{"compound": "amorphous indium gallium zinc oxide with an atomic ratio of In:Ga:Zn = 3:1:2", "system": "O atom (bonded to 3 In and 1 Zn at 2.04 to 2.34 Å), defect-free, quenched sample 5", "method": "LAK on r2SCAN geometries", "remark": "such values missed their lab check; a learned potential made the glass", "quadrupole coupling C_Q of ¹⁷O [MHz]": -2.83}